Computed values

We ran PBEsol ΔSCF on HSE06 geometries on an Al atom (bonded to 4 O at 1.75 to 1.80 Å; 2.0 Å from the defect's centre; 3.4 Å into the amorphous Al2O3 from the interface) at an O vacancy (charge +2; 1.7 Å into the amorphous Al2O3 from the interface) in a stack of Al2O3 on cation-terminated In0.5Ga0.5As(001) (remark: atoms' shifts narrowly missed their lab check; one small model of the interface; the alloy is an ordered stand-in; the frozen core made Al's shifts 12% off in test molecules) and found that its core-level Al 2p binding-energy shift (relative to the same atom without the defect) is 1.39 eV, its initial-state part of the Al 2p shift (relative to the same atom without the defect) is 1.27 eV and its final-state (screening) part of the Al 2p shift (relative to the same atom without the defect) is 0.12 eV.
When an Al atom (bonded to 1 Cl at 2.24 Å and 8 Ti at 2.66 to 3.20 Å; bonded to the added Cl; 0.3 Å into the electrode from the electrode's outer plane) at Cl on O's site (1.9 Å into the amorphous HfO2 from the electrode's outer plane) in a stack of amorphous HfO2 sandwiched between Ti3AlC(001) electrodes is calculated with PBEsol ΔSCF on r²SCAN geometries (remark: atoms' shifts narrowly missed their lab check; one small model of the interface; the stack's own moments are left out; the frozen core made Al's shifts 12% off in test molecules), the core-level Al 2p binding-energy shift (relative to the same atom without the defect) is -0.27 eV, the initial-state part of the Al 2p shift (relative to the same atom without the defect) is -0.11 eV and the final-state (screening) part of the Al 2p shift (relative to the same atom without the defect) is -0.16 eV.
We ran PBEsol ΔSCF on HSE06 geometries on an Al atom (bonded to 4 O at 1.72 to 1.87 Å; bonded to the added O; 3.8 Å into the amorphous Al2O3 from the interface) at interstitial O (charge 0; 2.3 Å into the amorphous Al2O3 from the interface) in a stack of amorphous Al2O3 on amorphous InGaZnO4 (remark: atoms' shifts narrowly missed their lab check; one small model of the interface; includes a wider rearrangement of the stack; atoms move off their sites; the frozen core made Al's shifts 12% off in test molecules) and found that its core-level Al 2p binding-energy shift (relative to the mean line inside the amorphous Al2O3 without the defect) is 0.34 eV, its initial-state part of the Al 2p shift (relative to the mean line inside the amorphous Al2O3 without the defect) is 0.29 eV and its final-state (screening) part of the Al 2p shift (relative to the mean line inside the amorphous Al2O3 without the defect) is 0.05 eV.
We ran PBEsol ΔSCF on r²SCAN geometries on a nearest-neighbor S_N–S_N pair in wurtzite AlN [P63mc] (charge 0, atom: Al with 2 N at 1.86 to 1.87 Å, 2 S at 2.22 to 2.42 Å and 2 Al at 2.45 to 2.63 Å, 2.2 Å from the defect) (remark: such values missed their lab check, which had only other elements) and found that its core-level Al 2p binding-energy shift (relative to the perfect crystal) is -1.21 eV.